First-principles data

When ordered Ta0.2Nb0.8Ru(101) (P4/m) (d_slab = 11.2 Å) is calculated with HSE06 (remark: doubtful: it includes the strain energy of another functional's geometry), the surface energy σ is 2.7 J m-2.
We ran PBEsol on the (10-11) surface of V3Mn2Al2 (R-3m) (7.0 Å film) and found that its surface energy σ is 3.2 J m-2.
When ordered Mg0.2Zn0.8O(010) (Immm) (d_slab = 4.3 Å) is calculated with LDA, the surface energy σ is 1.0 J m-2.
We ran MACE-MPA-0 (machine-learned potential) on Fe2Ge(101) (I4/mmm) (d_slab = 11.3 Å) and found that its surface energy σ is 1.8 J m-2.
We ran PET-OMAD-S (machine-learned potential) on the (010) surface of La3Pd2Au3 (Cmcm) (10.5 Å film) and found that its surface energy σ is 0.8 J m-2.
We ran r2SCAN on the (100) surface of ScPd7As2 (I4/mmm) (8.0 Å film) and found that its surface energy σ is 1.3 J m-2.
When Mg3RhPt2In3(10-10) (P-62m) (d_slab = 6.7 Å) is calculated with HSE12 (remark: doubtful: it includes the strain energy of another functional's geometry), the surface energy σ is 1.2 J m-2.
We ran PBEsol on Tl2HgSiTe4(001) (I-42m) (d_slab = 17.5 Å) and found that its surface energy σ is 0.5 J m-2.
When ScZr2Fe(001) (Pnma) (d_slab = 8.5 Å) is calculated with r2SCAN, the surface energy σ is 1.7 J m-2.
We ran PBEsol on the (100) surface of CdZn2SSe2 (I-4m2) (6.0 Å film) and found that its surface energy σ is 0.4 J m-2.
When HfTa2Ge2(101) (P4/mbm) (d_slab = 12.5 Å) is calculated with vdW-DF3-opt1 (remark: doubtful: it includes the strain energy of another functional's geometry), the surface energy σ is 2.5 J m-2.
When the (100) surface of HfZrSn (Pnma) (11.7 Å film) is calculated with HSE06 (remark: doubtful: it includes the strain energy of another functional's geometry), the surface energy σ is 1.8 J m-2.